Computed values

Ba8RhAg6 (space group R-3) by DFT-r2SCAN -> Ba 5p electron count per atom (filled states) 6.0, centroid of the occupied Ba 5p PDOS (E_F = 0) -14.30 eV, Rh 4d electron count per atom (filled states) 9.1, centroid of the occupied Rh 4d PDOS (E_F = 0) -1.76 eV, Ag 4d electron count per atom (filled states) 9.9, centroid of the occupied Ag 4d PDOS (E_F = 0) -4.92 eV
Ni8GaGe2 (space group C2/m) by DFT-r2SCAN -> Ge 4s electron count per atom (filled states) 1.5, centroid of the occupied Ge 4s PDOS (E_F = 0) -9.94 eV, Ge 4p electron count per atom (filled states) 3.1, centroid of the occupied Ge 4p PDOS (E_F = 0) -4.77 eV
Sc3ZrSn2 (space group P-4m2) by DFT-r2SCAN -> Sn 5p electron count per atom (filled states) 3.4, centroid of the occupied Sn 5p PDOS (E_F = 0) -2.25 eV
Sc4Co2Pt (space group R-3m) by DFT-r2SCAN -> Sc 3d electron count per atom (filled states) 1.9, centroid of the occupied Sc 3d PDOS (E_F = 0) -1.73 eV, Co 3d electron count per atom (filled states) 8.0, centroid of the occupied Co 3d PDOS (E_F = 0) -1.60 eV, Pt 5d electron count per atom (filled states) 8.9, centroid of the occupied Pt 5d PDOS (E_F = 0) -4.09 eV
Ta2CSe2 (space group R-3m) by r2SCAN+rVV10 -> Ta 5d electron count per atom (filled states) 3.8, C 2p electron count per atom (filled states) 3.4, centroid of the occupied C 2p PDOS (E_F = 0) -5.08 eV, Se 4p electron count per atom (filled states) 4.3, centroid of the occupied Se 4p PDOS (E_F = 0) -3.53 eV
Ca2Mn2O2SeS (space group Cm) by DFT-r2SCAN -> Mn 3d electron count per atom (filled states) 5.3, occupied Mn 3d band center relative to the valence band maximum -2.12 eV, O 2p electron count per atom (filled states) 5.3, occupied O 2p band center relative to the valence band maximum -3.68 eV, Se 4p electron count per atom (filled states) 5.3, occupied Se 4p band center relative to the valence band maximum -2.48 eV
Pd5B2 (space group C2/c) by DFT-r2SCAN -> Pd 4d electron count per atom (filled states) 9.2, centroid of the occupied Pd 4d PDOS (E_F = 0) -3.29 eV, B 2p electron count per atom (filled states) 2.3, centroid of the occupied B 2p PDOS (E_F = 0) -4.69 eV
LaMnRu (space group Imma) by DFT-r2SCAN -> Ru 4d electron count per atom (filled states) 7.4, centroid of the occupied Ru 4d PDOS (E_F = 0) -1.97 eV
Ce3Ru2Au2Si4 (space group Immm) by DFT-r2SCAN -> Au 5d electron count per atom (filled states) 9.5, centroid of the occupied Au 5d PDOS (E_F = 0) -5.53 eV, Si 3p electron count per atom (filled states) 2.9, centroid of the occupied Si 3p PDOS (E_F = 0) -3.18 eV
U3ZrC4 (space group P2/c) by DFT-r2SCAN -> U 6d electron count per atom (filled states) 2.7, U 5f electron count per atom (filled states) 2.6, centroid of the occupied U 5f PDOS (E_F = 0) -1.25 eV, Zr 4d electron count per atom (filled states) 2.6, C 2p electron count per atom (filled states) 3.0, centroid of the occupied C 2p PDOS (E_F = 0) -2.44 eV
NaMgNiAtO6 (space group P312) by r2SCAN+U -> Ni 3d electron count per atom (filled states) 8.2, occupied Ni 3d band center relative to the valence band maximum -2.38 eV, At 6p electron count per atom (filled states) 1.6, occupied At 6p band center relative to the valence band maximum -5.72 eV, O 2p electron count per atom (filled states) 5.0, occupied O 2p band center relative to the valence band maximum -2.37 eV
KBS4O14 (space group Cc) by DFT-r2SCAN -> O 2p electron count per atom (filled states) 4.8, occupied O 2p band center relative to the valence band maximum -2.83 eV
GeSe2F5 (space group C2/m) by r2SCAN+rVV10 -> F 2p electron count per atom (filled states) 5.6, centroid of the occupied F 2p PDOS (E_F = 0) -4.50 eV
Sr2Pt4InGa3 (space group P-4m2) by DFT-r2SCAN -> Pt 5d electron count per atom (filled states) 9.1, centroid of the occupied Pt 5d PDOS (E_F = 0) -3.39 eV, In 5s electron count per atom (filled states) 1.2, centroid of the occupied In 5s PDOS (E_F = 0) -5.89 eV, In 5p electron count per atom (filled states) 2.1, centroid of the occupied In 5p PDOS (E_F = 0) -3.46 eV
In10SnS14 (space group Pm) by DFT-r2SCAN -> In 5s electron count per atom (filled states) 1.0, occupied In 5s band center relative to the valence band maximum -5.73 eV, In 5p electron count per atom (filled states) 1.5, Sn 5s electron count per atom (filled states) 1.8, occupied Sn 5s band center relative to the valence band maximum -5.33 eV, Sn 5p electron count per atom (filled states) 1.6
MnIrBr6 (space group P-31m) by r2SCAN+U+rVV10 -> Mn 3d electron count per atom (filled states) 5.2, centroid of the occupied Mn 3d PDOS (E_F = 0) -3.67 eV, Ir 5d electron count per atom (filled states) 7.5, centroid of the occupied Ir 5d PDOS (E_F = 0) -2.74 eV, Br 4p electron count per atom (filled states) 5.3, centroid of the occupied Br 4p PDOS (E_F = 0) -2.55 eV
C15H18O5S2 (space group Cc) by r2SCAN+rVV10 -> C 2p electron count per atom (filled states) 2.9, occupied C 2p band center relative to the valence band maximum -4.62 eV, H 1s electron count per atom (filled states) 0.7, occupied H 1s band center relative to the valence band maximum -5.03 eV, O 2p electron count per atom (filled states) 4.7, occupied O 2p band center relative to the valence band maximum -3.41 eV
Zr3RhAl3 (space group Cmcm) by DFT-r2SCAN -> Zr 4d electron count per atom (filled states) 3.0, centroid of the occupied Zr 4d PDOS (E_F = 0) -1.66 eV, Rh 4d electron count per atom (filled states) 8.4, centroid of the occupied Rh 4d PDOS (E_F = 0) -3.07 eV, Al 3p electron count per atom (filled states) 2.3, centroid of the occupied Al 3p PDOS (E_F = 0) -2.73 eV
K2CaPbSb2 (space group Ibam) by r2SCAN+rVV10 -> K 3p electron count per atom (filled states) 6.0, occupied K 3p band center relative to the valence band maximum -15.47 eV, Pb 6s electron count per atom (filled states) 1.9, occupied Pb 6s band center relative to the valence band maximum -8.32 eV, Pb 6p electron count per atom (filled states) 2.2, Sb 5s electron count per atom (filled states) 1.7
Rb2TcH9 (space group P-62m) by DFT-r2SCAN -> Rb 4p electron count per atom (filled states) 6.0, occupied Rb 4p band center relative to the valence band maximum -8.83 eV, Tc 4d electron count per atom (filled states) 6.2, occupied Tc 4d band center relative to the valence band maximum -1.23 eV, H 1s electron count per atom (filled states) 1.2, occupied H 1s band center relative to the valence band maximum -1.15 eV
Ti2Co4Al3 (space group P-3m1) by DFT-r2SCAN -> Ti 3d electron count per atom (filled states) 3.0, centroid of the occupied Ti 3d PDOS (E_F = 0) -2.43 eV, Co 3d electron count per atom (filled states) 7.9, centroid of the occupied Co 3d PDOS (E_F = 0) -2.45 eV, Al 3p electron count per atom (filled states) 2.6, centroid of the occupied Al 3p PDOS (E_F = 0) -3.77 eV
Sr3AuAl3Si2 (space group P-62m) by DFT-r2SCAN -> Au 5d electron count per atom (filled states) 9.6, centroid of the occupied Au 5d PDOS (E_F = 0) -5.28 eV, Al 3p electron count per atom (filled states) 2.4, centroid of the occupied Al 3p PDOS (E_F = 0) -3.02 eV, Si 3p electron count per atom (filled states) 3.6, centroid of the occupied Si 3p PDOS (E_F = 0) -2.04 eV
Y2AgAl (space group P4/mmm) by DFT-r2SCAN -> Y 4d electron count per atom (filled states) 2.1, centroid of the occupied Y 4d PDOS (E_F = 0) -1.91 eV, Ag 4d electron count per atom (filled states) 9.7, centroid of the occupied Ag 4d PDOS (E_F = 0) -5.22 eV, Al 3p electron count per atom (filled states) 2.3, centroid of the occupied Al 3p PDOS (E_F = 0) -1.93 eV
C16H18 (space group P21/c) by r2SCAN+rVV10 -> C 2p electron count per atom (filled states) 3.2, occupied C 2p band center relative to the valence band maximum -4.44 eV, H 1s electron count per atom (filled states) 0.7, occupied H 1s band center relative to the valence band maximum -4.78 eV
ScAgGaSn (space group Pmmm) by DFT-r2SCAN -> Sc 3d electron count per atom (filled states) 2.0, centroid of the occupied Sc 3d PDOS (E_F = 0) -1.96 eV, Ag 4d electron count per atom (filled states) 9.8, centroid of the occupied Ag 4d PDOS (E_F = 0) -5.28 eV, Ga 4s electron count per atom (filled states) 1.3, centroid of the occupied Ga 4s PDOS (E_F = 0) -6.25 eV
CuGaRhS4 (space group P4122) by DFT-r2SCAN -> Cu 3d electron count per atom (filled states) 9.6, centroid of the occupied Cu 3d PDOS (E_F = 0) -2.26 eV, Ga 4s electron count per atom (filled states) 1.0, centroid of the occupied Ga 4s PDOS (E_F = 0) -7.00 eV, Ga 4p electron count per atom (filled states) 1.7, Rh 4d electron count per atom (filled states) 7.8
MgZnIn14 (space group P4/mmm) by DFT-r2SCAN -> Zn 3d electron count per atom (filled states) 10, centroid of the occupied Zn 3d PDOS (E_F = 0) -7.49 eV, In 5s electron count per atom (filled states) 1.3, centroid of the occupied In 5s PDOS (E_F = 0) -4.65 eV, In 5p electron count per atom (filled states) 1.8, centroid of the occupied In 5p PDOS (E_F = 0) -3.64 eV
RhAuAl2 (space group Cm) by DFT-r2SCAN -> Rh 4d electron count per atom (filled states) 8.5, centroid of the occupied Rh 4d PDOS (E_F = 0) -2.83 eV, Au 5d electron count per atom (filled states) 9.5, centroid of the occupied Au 5d PDOS (E_F = 0) -6.11 eV, Al 3p electron count per atom (filled states) 2.2, centroid of the occupied Al 3p PDOS (E_F = 0) -4.53 eV
Fr3Lu(PO4)2 (space group P-3m1) by DFT-r2SCAN -> Lu 5d electron count per atom (filled states) 1.2, occupied Lu 5d band center relative to the valence band maximum -3.63 eV, Lu 4f electron count per atom (filled states) 14, occupied Lu 4f band center relative to the valence band maximum -1.92 eV, P 3p electron count per atom (filled states) 1.1, occupied P 3p band center relative to the valence band maximum -4.75 eV
CeBe13 (space group Fm-3c) by DFT-r2SCAN -> Ce 5d electron count per atom (filled states) 2.4, centroid of the occupied Ce 5d PDOS (E_F = 0) -2.52 eV, Ce 4f electron count per atom (filled states) 0.9, centroid of the occupied Ce 4f PDOS (E_F = 0) -0.39 eV
La2GaGe6 (space group C2/m) by DFT-r2SCAN -> La 5d electron count per atom (filled states) 2.2, centroid of the occupied La 5d PDOS (E_F = 0) -2.82 eV, La 4f electron count per atom (filled states) 0.2, centroid of the occupied La 4f PDOS (E_F = 0) -1.74 eV, Ga 4s electron count per atom (filled states) 1.1, centroid of the occupied Ga 4s PDOS (E_F = 0) -7.18 eV
Ni2Zn5 (space group P4/mbm) by DFT-r2SCAN -> Ni 3d electron count per atom (filled states) 9.1, centroid of the occupied Ni 3d PDOS (E_F = 0) -1.91 eV, Zn 3d electron count per atom (filled states) 10, centroid of the occupied Zn 3d PDOS (E_F = 0) -7.67 eV